{"compound": "Zn2SeS", "space_group": "P-4m2", "method": "PET-OMAD-S+D3(BJ) (machine-learned potential)", "enthalpy of mixing ΔH_mix from the F-43m end members ZnSe and ZnS [meV/atom]": 8.193}